Calculated properties

| formula | system | theory | remark | log10 VP (Pa, 25 °C) | log10 VP (Pa, 75 °C) | log10 VP (Pa, 125 °C) | temperature at which the vapour pressure of the solid reaches 1 Torr [K] |
|---|---|---|---|---|---|---|---|
| solid In2(C4H7O3)2(Me)4 (C4H7O3 has SMILES COC(=O)C(C)[O-]) | molecular crystal, space group P1, 1 formula unit per primitive cell | rev-vdW-DF2 | this method missed its lab check on differences between like compounds; melting and decomposition are ignored; this method overstates metal-organics' vapor pressures, on average over tenfold; a very soft mode may overstate the entropy and pressure; this functional's sublimation energies depend on the pseudopotentials | -0.5 | 2.4 | 4.6 | 342 |